Calculated properties

With r2SCAN meta-GGA, we obtain for the (12-32) surface of Zr2CoAl3 (R-3m) a γ_surf of 2.0 J/m^2.

With DFT (PBEsol), we obtain for Sc5ZrN4 (Cm) a magnetic moment of 0.0 μB per atom.

With r2SCAN meta-GGA, we obtain for the (20-3) surface of La2AuP2O (C2/m) an E_vac − EF of 3.5 eV.

When Co2SiO4 (Pnma) is measured, the ordered moment is 3.35 μB (single crystal, for Co, Co2 site (4c), neutron diffraction). Calculations on Co2SiO4 (Pnma) with r2SCAN meta-GGA (remark: the magnetic order is undecided) yield a max. atomic moment of 2.58 μ_B, a magnetisation μ0M of 0.00 T and a lowest energy among non-FM spin configurations, referenced to FM of -22 meV per magnetic atom.

With HSE06 hybrid DFT, we obtain for MgSbF5 (Pnma) a magnetic moment of 0.0 μB per atom.

Calculations on TiTaC2 (P-3m1) with r2SCAN meta-GGA yield a mass density of 9.85 g/cc, a decomposition energy (negative if stable) of 53 meV per atom, an E_coh of 7.80 eV atom⁻¹ and a density of states at the Fermi level of 0.24 per eV per atom.

Calculations on Nb2SnC MAX phase with r2SCAN, for its lowest face yield a surface energy of 1.65 J/m^2 and a Φ of 3.72 eV.

Calculations on the (100) surface of SnIrSe (P21/c) with r2SCAN meta-GGA yield a γ_surf of 1.1 J/m^2.

With r2SCAN+rVV10, we obtain for CsK2Au3Sb2 (R-3m) a calculated smallest direct gap of 1.24 eV.

Experimentally, Y2WO6 (P21/m) has a density of 6630 kg/m³. With r2SCAN meta-GGA, we obtain for Y2WO6 (P212121) a mass density of 6.50 g/cc, a decomposition energy (negative if stable) of 16 meV per atom and an E_coh of 7.00 eV atom⁻¹.

With r2SCAN meta-GGA, we obtain for N at an interstitial site in Sr3Sn5 (Cmcm) an E_bind (single N interstitial) of -0.33 eV, a change in cell volume induced by one extra nitrogen atom of 12.5 Å^3 and a net cell magnetic moment change ΔM for one added N atom of 0.00 μ_B.

Calculations on NaSr3RuO6 (R-3c) with r2SCAN meta-GGA yield a G-modulus of 60 GPa and a Young's modulus of elasticity of 152 GPa.

With r2SCAN+DMFT at 600 K with a fixed double counting, paramagnetic, we obtain for Mn3Sn2Ge (P6/mmm) (double counting: fixed, kelvin: 600) an Eg (DMFT, paramagnetic) of 0.0 eV, a largest long-lived local moment along one axis in paramagnetic DMFT of 2.28 μ_B and a maximum DMFT instantaneous local moment √⟨m_z²⟩ of 2.82 μ_B.

Calculations on TiV2O4 (Cmmm) with HSE06 hybrid DFT yield a calculated band-gap energy of 1.3 eV.

Calculations on Cu2GeTeS2 (Imm2) with r2SCANh yield a ΔHf of -0.3 eV atom⁻¹.

With r2SCAN+rVV10, we obtain for Ca3GaN3 (P63/m) a mass density of 3.47 g/cc, a decomposition energy (negative if stable) of -5 meV per atom and an E_coh of 4.45 eV atom⁻¹.

With r2SCAN+rVV10, we obtain for the (112) surface of Ag2CuSnS4 (I-42m) a γ_surf of 0.6 J/m^2.

With r2SCAN+rVV10, we obtain for Ba2Sn3Sb6 (Pnma) a ΔHf of -0.5 eV atom⁻¹.

Calculations on Zr2TaC2 (Pmmm) with r2SCAN meta-GGA yield a bulk modulus of 212 GPa.

With PBEsol against the same mixture relaxed again, we obtain for ScGe2 (Cmcm) (compare: mixture) a ΔE vs. competing-phase mixture (PBEsol) of -51 meV per atom.

With rev-vdW-DF2, we obtain for beta-Ga2Se3 a mass density of 4.98 g/cc and a decomposition energy (negative if stable) of -22 meV per atom.

Calculations on CaMgPd (Pnma) with r2SCAN+rVV10 yield a G-modulus of 25 GPa and a Young's modulus of elasticity of 64 GPa.

Calculations on Hf3SiN (Cmcm) with r2SCAN meta-GGA yield a mass density of 12.13 g/cc, a decomposition energy (negative if stable) of -6 meV per atom, an E_coh of 6.96 eV atom⁻¹ and a density of states at the Fermi level of 0.40 per eV per atom.

With r2SCAN+D4, we obtain for Nb2BS MAX phase a mean atomic volume of 14 A^3/atom.

Calculations on a dilute Sb solute in AlB2-type TaB2 (P6/mmm) with r2SCAN meta-GGA yield a solution energy of Sb on the Ta site of 6.35 eV, an E_sol(Sb_Ta) at the solubility limit of 6.35 eV and a volume change per Sb atom substituting for Ta of 8.2 Å^3.

With r2SCAN, against HSE06's band edges, we obtain for Ag at an interstitial site in MgHgSi2P4 (I-4) a donor ionisation energy (EC − ED) of 0.21 eV, an acceptor ionization energy of 1.99 eV and an ionization energy of the deepest defect level, measured from the nearer band edge of 0.21 eV.

With r2SCAN meta-GGA, we obtain for La5Si3 (C2/m) (remark: the magnetic order is undecided) a max. atomic moment of 0.07 μ_B, a magnetisation μ0M of 0.03 T, an absolute value of the spin polarization at EF of 22 % and a lowest energy among non-FM spin configurations, referenced to FM of 1 meV per magnetic atom.

With r2SCAN+rVV10, we obtain for CaZn2 (Imma) a mean atomic volume of 20 A^3/atom.

Calculations on the (0001) surface of Hf4C3As (P63/mmc) with the study of adsorption in BEEF-vdW (on RPBE's structures) yield a standard deviation of the hydrogen adsorption energy over the BEEF-vdW ensemble of 0.12 eV.

With r2SCAN meta-GGA, we obtain for Nb6Fe7 mu phase a G-modulus of 91 GPa and a Young's modulus of elasticity of 233 GPa.

Calculations on Ta4Nb2W3 (I4/mmm) with r2SCAN meta-GGA yield a bulk modulus of 227 GPa.

Calculations on Ni3Zn (P63/mmc) with r2SCAN meta-GGA yield a ΔHf of -0.1 eV atom⁻¹.